We ran DFT (r2SCAN) on Ni5As [No. 65] and found that its unscreened intraband plasma energy is 4.15 eV, its smallest eigenvalue of the unscreened plasma frequency tensor is 3.77 eV, its lowest volume plasmon energy Ep is 18.40 eV, its Q_LSP (−ε′/ε″) at 633 nm is 0.42, its solar absorptance of an opaque sample is 33 % and its visible light transmittance of a 10 nm film is 20 %.
When ScTiAl2 [No. 123] is calculated with DFT (r2SCAN), the unscreened intraband plasma energy is 4.37 eV, the smallest eigenvalue of the unscreened plasma frequency tensor is 4.14 eV, the lowest volume plasmon energy Ep is 15.46 eV, the solar absorptance of an opaque sample is 45 %, the visible light transmittance of a 10 nm film is 26 % and the spectral width of the indefinite-permittivity range is 0.00 eV.
We ran DFT (r2SCAN) on Rh2PtCu [I-4m2] and found that its unscreened intraband plasma energy is 4.93 eV, its smallest eigenvalue of the unscreened plasma frequency tensor is 3.31 eV, its Q_LSP (−ε′/ε″) at 633 nm is 0.80, its solar absorptance of an opaque sample is 24 %, its visible light transmittance of a 10 nm film is 12 % and its spectral width of the indefinite-permittivity range is 0.00 eV.
We ran r2SCAN+rVV10 on Sb3Te2Se2 [No. 12] and found that its unscreened intraband plasma energy is 4.45 eV, its smallest eigenvalue of the unscreened plasma frequency tensor is 2.86 eV, its lowest volume plasmon energy Ep is 6.36 eV, its solar absorptance of an opaque sample is 40 %, its visible light transmittance of a 10 nm film is 14 % and its spectral width of the indefinite-permittivity range is 0.20 eV.
When ordered Hf0.5Zr2.5Si2 [No. 83] is calculated with DFT (r2SCAN), the unscreened intraband plasma energy is 3.43 eV, the smallest eigenvalue of the unscreened plasma frequency tensor is 3.21 eV, the lowest volume plasmon energy Ep is 17.96 eV, the solar absorptance of an opaque sample is 48 %, the visible light transmittance of a 10 nm film is 26 % and the spectral width of the indefinite-permittivity range is 0.00 eV.
When CaMg14Al [No. 38] is calculated with DFT (r2SCAN), the unscreened intraband plasma energy is 4.85 eV, the smallest eigenvalue of the unscreened plasma frequency tensor is 4.29 eV, the lowest volume plasmon energy Ep is 11.01 eV, the Q_LSP (−ε′/ε″) at 633 nm is 2.7, the solar absorptance of an opaque sample is 12 % and the visible light transmittance of a 10 nm film is 26 %.
We ran DFT (r2SCAN) on Sr2Pd3InAs4 [No. 115] and found that its unscreened intraband plasma energy is 3.16 eV, its smallest eigenvalue of the unscreened plasma frequency tensor is 2.23 eV, its lowest volume plasmon energy Ep is 13.41 eV, its solar absorptance of an opaque sample is 49 %, its visible light transmittance of a 10 nm film is 43 % and its spectral width of the indefinite-permittivity range is 0.00 eV.
We ran r2SCAN+rVV10 on Sr2GaBiSb [Pmmn] and found that its unscreened intraband plasma energy is 3.47 eV, its smallest eigenvalue of the unscreened plasma frequency tensor is 0.90 eV, its lowest volume plasmon energy Ep is 11.32 eV, its solar absorptance of an opaque sample is 58 %, its visible light transmittance of a 10 nm film is 38 % and its spectral width of the indefinite-permittivity range is 0.90 eV.
When Ti3CrIr2 [No. 123] is calculated with DFT (r2SCAN), the unscreened intraband plasma energy is 3.42 eV, the smallest eigenvalue of the unscreened plasma frequency tensor is 2.40 eV, the lowest volume plasmon energy Ep is 13.76 eV, the solar absorptance of an opaque sample is 42 %, the visible light transmittance of a 10 nm film is 16 % and the spectral width of the indefinite-permittivity range is 0.00 eV.
When Y6CuSe3S2 [No. 12] is calculated with DFT (r2SCAN), the unscreened intraband plasma energy is 2.46 eV, the smallest eigenvalue of the unscreened plasma frequency tensor is 2.36 eV, the lowest volume plasmon energy Ep is 16.78 eV, the Q_LSP (−ε′/ε″) at 633 nm is 0.31, the solar absorptance of an opaque sample is 53 % and the visible light transmittance of a 10 nm film is 57 %.
We ran DFT (r2SCAN) on LaCu2SnN [No. 63] and found that its unscreened intraband plasma energy is 4.29 eV, its smallest eigenvalue of the unscreened plasma frequency tensor is 2.43 eV, its lowest volume plasmon energy Ep is 13.42 eV, its solar absorptance of an opaque sample is 48 %, its visible light transmittance of a 10 nm film is 31 % and its spectral width of the indefinite-permittivity range is 0.22 eV.
When MgAu6Sn [P4/mmm] is calculated with DFT (r2SCAN), the unscreened intraband plasma energy is 6.75 eV, the smallest eigenvalue of the unscreened plasma frequency tensor is 6.41 eV, the Q_LSP (−ε′/ε″) at 633 nm is 1.2, the solar absorptance of an opaque sample is 24 %, the visible light transmittance of a 10 nm film is 32 % and the spectral width of the indefinite-permittivity range is 0.00 eV.
When Mg8InGa2 [No. 2] is calculated with DFT (r2SCAN), the unscreened intraband plasma energy is 6.38 eV, the smallest eigenvalue of the unscreened plasma frequency tensor is 6.00 eV, the lowest volume plasmon energy Ep is 11.88 eV, the Q_LSP (−ε′/ε″) at 633 nm is 1.7, the solar absorptance of an opaque sample is 15 % and the visible light transmittance of a 10 nm film is 16 %.
We ran DFT (r2SCAN) on Au12Ge [No. 204] and found that its unscreened intraband plasma energy is 5.17 eV, its Q_LSP (−ε′/ε″) at 633 nm is 0.67, its solar absorptance of an opaque sample is 28 %, its visible light transmittance of a 10 nm film is 28 % and its average imaginary part of the interband relative permittivity (800–2500 nm) is 51.
When Ni2PtP [No. 63] is calculated with DFT (r2SCAN), the unscreened intraband plasma energy is 4.15 eV, the smallest eigenvalue of the unscreened plasma frequency tensor is 3.47 eV, the lowest volume plasmon energy Ep is 21.85 eV, the Q_LSP (−ε′/ε″) at 633 nm is 0.13, the solar absorptance of an opaque sample is 44 % and the visible light transmittance of a 10 nm film is 28 %.
We ran DFT (r2SCAN) on Ba2Au2Sn [No. 15] and found that its unscreened intraband plasma energy is 1.86 eV, its smallest eigenvalue of the unscreened plasma frequency tensor is 1.27 eV, its lowest volume plasmon energy Ep is 9.13 eV, its Q_LSP (−ε′/ε″) at 633 nm is 0.24, its solar absorptance of an opaque sample is 45 % and its visible light transmittance of a 10 nm film is 36 %.
When MgPd2Zn10 [Fmmm] is calculated with DFT (r2SCAN), the unscreened intraband plasma energy is 5.97 eV, the smallest eigenvalue of the unscreened plasma frequency tensor is 5.82 eV, the lowest volume plasmon energy Ep is 11.51 eV, the Q_LSP (−ε′/ε″) at 633 nm is 1.1, the solar absorptance of an opaque sample is 22 % and the visible light transmittance of a 10 nm film is 20 %.
We ran DFT (r2SCAN) on LaNi3Ga4 [No. 123] and found that its unscreened intraband plasma energy is 5.37 eV, its smallest eigenvalue of the unscreened plasma frequency tensor is 3.79 eV, its lowest volume plasmon energy Ep is 14.02 eV, its Q_LSP (−ε′/ε″) at 633 nm is 0.46, its solar absorptance of an opaque sample is 34 % and its visible light transmittance of a 10 nm film is 29 %.
When PdPt7Ge2Bi2 [I4/mmm] is calculated with DFT (r2SCAN), the unscreened intraband plasma energy is 5.04 eV, the smallest eigenvalue of the unscreened plasma frequency tensor is 2.13 eV, the Q_LSP (−ε′/ε″) at 633 nm is 0.62, the solar absorptance of an opaque sample is 30 %, the visible light transmittance of a 10 nm film is 22 % and the spectral width of the indefinite-permittivity range is 0.00 eV.
We ran DFT (r2SCAN) on BaMgZn2Al [No. 107] and found that its unscreened intraband plasma energy is 4.78 eV, its smallest eigenvalue of the unscreened plasma frequency tensor is 4.46 eV, its lowest volume plasmon energy Ep is 10.51 eV, its Q_LSP (−ε′/ε″) at 633 nm is 0.75, its solar absorptance of an opaque sample is 35 % and its visible light transmittance of a 10 nm film is 33 %.
We ran DFT (r2SCAN) on RhPd2In4 [I4/mmm] and found that its unscreened intraband plasma energy is 6.23 eV, its smallest eigenvalue of the unscreened plasma frequency tensor is 6.02 eV, its lowest volume plasmon energy Ep is 11.64 eV, its solar absorptance of an opaque sample is 37 %, its visible light transmittance of a 10 nm film is 38 % and its spectral width of the indefinite-permittivity range is 0.00 eV.
When ordered HfAs0.75P0.25 [No. 164] is calculated with DFT (r2SCAN), the unscreened intraband plasma energy is 3.06 eV, the smallest eigenvalue of the unscreened plasma frequency tensor is 2.30 eV, the lowest volume plasmon energy Ep is 19.41 eV, the Q_LSP (−ε′/ε″) at 633 nm is 0.09, the solar absorptance of an opaque sample is 46 % and the visible light transmittance of a 10 nm film is 29 %.
When Ti2NbZnN [P4/mmm] is calculated with DFT (r2SCAN), the unscreened intraband plasma energy is 2.13 eV, the smallest eigenvalue of the unscreened plasma frequency tensor is 1.89 eV, the lowest volume plasmon energy Ep is 9.86 eV, the solar absorptance of an opaque sample is 45 %, the visible light transmittance of a 10 nm film is 18 % and the spectral width of the indefinite-permittivity range is 0.00 eV.
We ran DFT (r2SCAN) on ordered SrCu2Sn0.5Ge1.5 [No. 115] and found that its unscreened intraband plasma energy is 5.45 eV, its smallest eigenvalue of the unscreened plasma frequency tensor is 4.60 eV, its lowest volume plasmon energy Ep is 13.34 eV, its Q_LSP (−ε′/ε″) at 633 nm is 0.97, its solar absorptance of an opaque sample is 37 % and its visible light transmittance of a 10 nm film is 51 %.
When CaNi3B2 [P6422] is calculated with DFT (r2SCAN), the unscreened intraband plasma energy is 1.88 eV, the smallest eigenvalue of the unscreened plasma frequency tensor is 1.58 eV, the lowest volume plasmon energy Ep is 14.98 eV, the solar absorptance of an opaque sample is 45 %, the visible light transmittance of a 10 nm film is 25 % and the spectral width of the indefinite-permittivity range is 0.00 eV.
We ran DFT (r2SCAN) on MgZr4Cu [No. 123] and found that its unscreened intraband plasma energy is 2.96 eV, its smallest eigenvalue of the unscreened plasma frequency tensor is 2.04 eV, its Q_LSP (−ε′/ε″) at 633 nm is 0.24, its solar absorptance of an opaque sample is 38 %, its visible light transmittance of a 10 nm film is 21 % and its average imaginary part of the interband relative permittivity (800–2500 nm) is 46.
We ran DFT (r2SCAN) on PtAu4 [I4/m] and found that its unscreened intraband plasma energy is 7.36 eV, its smallest eigenvalue of the unscreened plasma frequency tensor is 7.27 eV, its lowest volume plasmon energy Ep is 23.73 eV, its Q_LSP (−ε′/ε″) at 633 nm is 0.33, its solar absorptance of an opaque sample is 32 % and its visible light transmittance of a 10 nm film is 30 %.
When La2SnSi2 [No. 65] is calculated with DFT (r2SCAN), the unscreened intraband plasma energy is 3.84 eV, the smallest eigenvalue of the unscreened plasma frequency tensor is 3.38 eV, the lowest volume plasmon energy Ep is 14.06 eV, the Q_LSP (−ε′/ε″) at 633 nm is 0.08, the solar absorptance of an opaque sample is 44 % and the visible light transmittance of a 10 nm film is 23 %.
We ran DFT (r2SCAN) on Ca3Ni4Sn2 [No. 12] and found that its unscreened intraband plasma energy is 3.65 eV, its smallest eigenvalue of the unscreened plasma frequency tensor is 1.93 eV, its lowest volume plasmon energy Ep is 12.10 eV, its Q_LSP (−ε′/ε″) at 633 nm is 0.16, its solar absorptance of an opaque sample is 44 % and its visible light transmittance of a 10 nm film is 36 %.
When Y5Ni2Te2 [No. 63] is calculated with r2SCAN+rVV10, the unscreened intraband plasma energy is 1.69 eV, the smallest eigenvalue of the unscreened plasma frequency tensor is 1.35 eV, the lowest volume plasmon energy Ep is 14.37 eV, the solar absorptance of an opaque sample is 52 %, the visible light transmittance of a 10 nm film is 40 % and the spectral width of the indefinite-permittivity range is 0.00 eV.
When Mg16GaAl12 [I-43m] is calculated with DFT (r2SCAN), the unscreened intraband plasma energy is 4.46 eV, the lowest volume plasmon energy Ep is 13.01 eV, the Q_LSP (−ε′/ε″) at 633 nm is 1.5, the solar absorptance of an opaque sample is 16 %, the visible light transmittance of a 10 nm film is 12 % and the average imaginary part of the interband relative permittivity (800–2500 nm) is 96.
When Pd5Zn2Sb [No. 42] is calculated with DFT (r2SCAN), the unscreened intraband plasma energy is 3.92 eV, the smallest eigenvalue of the unscreened plasma frequency tensor is 3.32 eV, the Q_LSP (−ε′/ε″) at 633 nm is 0.37, the solar absorptance of an opaque sample is 36 %, the visible light transmittance of a 10 nm film is 27 % and the spectral width of the indefinite-permittivity range is 0.00 eV.